{"compound": "Ca2PdAu", "space_group": "P4/mmm, No. 123", "system": "197Au Mössbauer effect", "method": "r2SCAN", "quadrupole splitting (Au) [mm/s]": 0.14, "field gradient Vzz (Au) [×10²¹ V/m²]": 1.28, "field gradient's asymmetry (Au)": 0.00}
{"compound": "Nb3Au", "space_group": "Cmmm, No. 65", "method": "r2SCAN", "field gradient Vzz (Au) [×10²¹ V/m²]": -16.6, "field gradient's asymmetry (Au)": 0.74, "quadrupole coupling size (Au) [MHz]": 219, "highest NQR line (Au) [MHz]": 119}
{"compound": "Hf2Fe3Ir", "space_group": "R-3m, No. 166", "method": "r²SCAN+SOC", "magnetic anisotropy constant [MJ/m³]": -0.78, "magnetic anisotropy energy [meV per magnetic atom]": -0.15}
{"compound": "Ta2NiS5", "space_group": "Cmcm", "system": "neutral Ta vacancy, Ta-rich", "method": "r²SCAN+rVV10", "unrelaxed formation energy [eV]": 6.83}
{"compound": "Ba3SbBO3", "space_group": "P63/mmc", "system": "electrons", "method": "r²SCAN+SOC", "Seebeck coefficient at 300 K (doping 1e+21 per cm³) [μV/K]": -99}
{"compound": "Zr2Br3Cl3", "space_group": "Pm, No. 6", "method": "r²SCAN+rVV10 shifted to the HSE06 gap", "refractive index at 589 nm": 1.60}
{"compound": "R-3m LiCoO2(0001) on Pnnm FeSe2(001)", "method": "r²SCAN+rVV10 with HSE06 band edges", "valence offset (film less substrate) [eV]": -1.13, "conduction offset (film less substrate) [eV]": 1.56}
{"compound": "Ge4As2Te7", "space_group": "R-3m", "method": "r²SCAN+SOC", "remark": "The undoped crystal's own electrons and holes change the coefficient by 10 μV/K or more up to 10¹⁸ per cm³ at 300 K, up to 10¹⁹ at 600 K and up to 10²⁰ at 900 K, and the second set's often at heavier doping and lower temperature too. Those values hang on the gap, and on giving electrons and holes the same relaxation time. r2SCAN can close a real gap", "undoped conductivity over relaxation time (a, 600 K) [×10¹⁸ per Ω m s]": 4.5, "undoped conductivity over relaxation time (a, 900 K) [×10¹⁸ per Ω m s]": 10, "undoped conductivity over relaxation time (c, 600 K) [×10¹⁸ per Ω m s]": 1.0}
{"compound": "Ba4SnP4", "space_group": "P42/nmc, No. 137", "method": "r²SCAN+rVV10 and r²SCAN", "electron polaron mass [m_e]": 1.2}
{"compound": "C15 ZrIr2", "method": "r2SCAN", "field gradient Vzz (Ir) [×10²¹ V/m²]": -21.4, "field gradient's asymmetry (Ir)": 0.00, "quadrupole coupling size (Ir) [MHz]": 422, "highest NQR line (Ir) [MHz]": 211}
{"compound": "Y3Mg3Au2Ga", "space_group": "P-62m, No. 189", "method": "r2SCAN", "field gradient Vzz (Au) [×10²¹ V/m²]": 18.5, "field gradient's asymmetry (Au)": 0.00, "quadrupole coupling size (Au) [MHz]": 245, "highest NQR line (Au) [MHz]": 122}
{"compound": "bismuth octaborate", "space_group": "P-1, No. 2", "system": "n-type carriers", "method": "HSE06+SOC", "remark": "The electrons are so heavy that they may hop rather than move in bands, which the calculation assumes", "Seebeck coefficient at 300 K (doping 1e+18 per cm³) [μV/K]": -684, "Seebeck coefficient at 300 K (doping 1e+19 per cm³) [μV/K]": -485, "Seebeck coefficient at 300 K (doping 1e+20 per cm³) [μV/K]": -288, "Seebeck coefficient at 300 K (doping 1e+21 per cm³) [μV/K]": -104}
{"compound": "orthorhombic Bi2SiO5 (100)/monoclinic BiO2 (100) interface", "method": "r²SCAN+rVV10 with HSE06 band edges", "remark": "this method missed its lab check", "conduction offset (film less substrate) [eV]": 1.81}
{"compound": "Ca2VN3", "space_group": "C2/c, No. 15", "method": "r2SCAN", "hole polaron mass [m_e]": 2.1}
{"compound": "K2NpSnBr8", "space_group": "P2/m, No. 10", "method": "r²SCAN+rVV10", "formation energy [eV/atom]": -1.51}
{"compound": "Sc6CSb2", "space_group": "Fm-3m", "method": "r2SCAN", "Curie temperature [K]": 258}
{"compound": "CuHg2AlS4", "space_group": "I-4, No. 82", "system": "point defect Mn_Cu, in the growth that favours it most", "method": "r²SCAN with HSE06 band edges", "remark": "further charges may be stable", "formation energy with Fermi level at valence band top (charge +1) [eV]": -0.76}
{"compound": "Zr12Co5Bi", "space_group": "Immm, No. 71", "method": "r²SCAN+SOC", "magnetic anisotropy constant [MJ/m³]": 0.013, "magnetic anisotropy energy [meV per magnetic atom]": 0.0057}
{"compound": "BiSbTe3", "space_group": "P2/m, No. 10", "method": "r²SCAN+rVV10", "quadrupole coupling size (Sb) [MHz]": 4.04, "highest NQR line (Sb) [MHz]": 1.21}
{"compound": "jeppeite (potassium hexatitanate)", "system": "on the r2SCAN structure", "measured": "band gap 3.5 eV (powder)", "method": "G0W0 from r²SCAN", "theoretical band gap [eV]": 4.56}
{"compound": "elpasolite caesium silver antimony chloride", "system": "on the r2SCAN+rVV10 structure", "method": "G0W0 from HSE06", "theoretical band gap [eV]": 3.20}
{"compound": "Bi10Mo3O24", "space_group": "C2", "system": "Sn on Bi's site, site 4c at 0.24 0.48 0.81, in the growth that favours it most", "method": "r²SCAN with HSE06 band edges", "formation energy with Fermi level at valence band top (charge +1) [eV]": -0.81}
{"compound": "diamond-cubic germanium", "space_group": "Fd-3m, No. 227", "system": "point defect Se_Ge", "method": "HSE06", "remark": "further charges may be stable", "zero phonon line (electron capture at charge +2) [eV]": 0.52, "relaxation energy (electron capture at charge +2) [eV]": 0.09, "mean phonon energy (electron capture at charge +2) [meV]": 24, "emission peak if radiative (electron capture at charge +2) [eV]": 0.43, "emission width at 300 K (electron capture at charge +2) [eV]": 0.17}
{"compound": "NaCu6Se4", "space_group": "R-3m, No. 166", "method": "r2SCAN", "width of hyperbolic range [eV]": 0.11}